Simulation summary

Calculations on NaAgMgF4 [#74] with DFT-r2SCAN yield a shortest Mg–F bond length of 1.95 Å, a shortest Na–F bond length of 2.25 Å and a shortest Ag–F bond length of 2.31 Å.